m-HfO2 (111) slab in vacuum (P21/c, 3 cation layers), per face and per 49 Å² cell: 4 O exchanged, each for 2 F
functional: LDA on r2SCAN+rVV10 geometries
remark: not checked against measurements
E_form referenced to monoclinic P21/c bulk and free molecular HF and H2O at 0 K: -407.1 meV per cation
substitution energy per O replaced with 2 F, relative to the clean slab, with HF as reactant and H2O as by-product (negative if exothermic): -1.844 eV